First-principles data

monoclinic ZrO2, defect pair of an aluminum substitutional on zirconium and a lanthanum substitutional on zirconium, charge -1, spin 1/2, about C1 symmetry, nucleus: O with 1 O at 2.12 Å and 3 Zr at 2.13 to 2.17 Å, 2.12 Å from the atom with the most spin | HSE06 (remark: this charge is never the stable one) | l = 1 component of the spin population in the atom's PAW sphere: 0.404 electrons